DFT results

[hybrid DFT (HSE06)] Ti2Zn2Sn [Cmmm]: elastic Debye temperature = 394.9 K
[PET-OMat-S (machine-learned potential)] FeNi4 [Immm], +3% (100) biaxial strain: lowest optical phonon at the zone centre (negative if imaginary) = 108.7 cm⁻¹
[PET-MAD-S 1.6 (machine-learned potential)] BaLaIr [P3m1]: lowest optical phonon at the zone centre (negative if imaginary) = 68.70 cm⁻¹
[r2SCAN+D3(BJ)] SrCuYSe3 [P21/m]: volume = 24.9 Å³ per atom
[DFT (LDA)] GaAl2N3 [Immm], at 2 GPa: volume = 8.5 Å³ per atom
[PET-OMat-S (machine-learned potential)] Sc2Te [I4/mmm], +3% (001) biaxial strain: lowest optical phonon at the zone centre (negative if imaginary) = 77.63 cm⁻¹
[hybrid DFT (HSE06)] YCuMnGe2 [I-4m2], +0.75% uniaxial strain along [110]: net moment = 0.80 μB per atom
[DFT (r2SCAN)] Hf2CrN3 [Immm]: volume = 10.9 Å³ per atom